DFT results

r2SCAN meta-GGA gives Ba4Nb14O23 [Cmmm] a B0 of 182 GPa.
r2SCAN meta-GGA gives Fe6Si2P [P-62m] a cell volume per atom of 11.3 Å^3/atom.
r2SCAN meta-GGA gives CsSc4FeOsTe2 [P4/mmm] an E_form of -0.82 eV atom⁻¹.
r2SCAN meta-GGA gives a (110) slab of ZrSiO [Cmcm] a work function of 3.93 eV.
r2SCAN meta-GGA gives Cr3Ru2InGe [P4/nmm] a cell volume per atom of 14.9 Å^3/atom.
r2SCANh predicts that CaUZr22O24N16 [Pmm2] has an E_form of -2.92 eV atom⁻¹.
r2SCAN+U predicts that TiV2WO10 [P2_1] (element: Li) has a gravimetric capacity when filled with Li of 54 mAh/g.
r2SCAN+U gives CeCoO4 [I4_1/a] a ρ of 5.95 g/cm³ and a formation energy with respect to competing phases of 243 meV/atom.
r2SCAN+rVV10 gives KCa5Sb3 [P4/nmm] an E_form of -0.97 eV atom⁻¹.
r2SCAN meta-GGA predicts that Y6Hf7P14 [R-3] has a net magnetic moment μ of 0.00 μB/atom.
r2SCAN+rVV10 gives Cs3B3Te2Se4 [C2/c] a ρ of 4.52 g/cm³, a formation energy with respect to competing phases of 130 meV/atom and a cohesive energy (E_coh) of 3.74 eV atom⁻¹.
r2SCAN meta-GGA gives a (100) slab of La2PtGe [P2_1/m] a work function of 2.56 eV.
r2SCAN meta-GGA gives Sc15VFeRu8Pt7 [R3m] a cell volume per atom of 16.6 Å^3/atom.
r2SCAN meta-GGA predicts that the (02-21) surface of Zr4W3Mo3Re2 [R-3m] has an E_surf of 3.11 J m⁻².
r2SCAN meta-GGA gives Mg2Pd6Si [Fm-3m] a net magnetic moment μ of 0.00 μB/atom.
r2SCAN+rVV10 predicts that a (210) slab of Ru2TaIn [Fm-3m] has a work function of 4.15 eV.